Computed values

Q: What does DFT (r2SCAN) give for La2IrPt3Ge4 in P-4m2?
A: The electron occupation of the 5d subshell per platinum atom is 8.9, the occupied Pt 5d band centre relative to E$_{F}$ is -4.14 eV, the electron occupation of the 4s subshell per germanium atom is 1.4, the occupied Ge 4s band centre relative to E$_{F}$ is -9.31 eV, the electron occupation of the 4p subshell per germanium atom is 2.8 and the occupied Ge 4p band centre relative to E$_{F}$ is -3.94 eV.

Task: estimate the r²SCAN+rVV10 shifted to the HSE06 gap result for Li$_{3}$CuAt$_{4}$ in I$\bar{4}$2m.
Answer: refractive index in the long-wavelength limit 2.01, ε$_{inf}$ 4.05, n(589 nm) 2.09, birefringence Δn at long wavelengths 0.001, Δn at 589 nm 0.002 and reciprocal dispersive power 17